Calculated properties

crystal & space group & case & functional & energy of formation [eV per atom] \\
\hline
Ti2CoIr & Fm-3m & no spin & r2SCAN & -0.59 \\
Ca1 Cd1 N2 Zn1 & P3m1 & - & r2SCAN & -0.34 \\
F2 La2 Ni1 O3 & Cccm & - & r2SCAN & -3.30 \\
Au1 Ca1 Li1 & F-43m & - & r2SCAN & -0.48 \\